Simulation summary

According to Meep, on r2SCAN, La3NiRh2P3 in P6_3/mmc has a wire-grid extinction ratio (ER) at λ = 248 nm of 31.8 dB and a wire-grid transmittance T at λ = 248 nm of 44 %.

According to r2SCAN's bands fitted to HSE06's (with spin-orbit coupling), Ba3SiO in Pnma (temperature: 600, bands: hse06, carriers: electrons, doping: 19) has a bandgap of the input band structure (HSE06 with SOC) of 0.60 eV.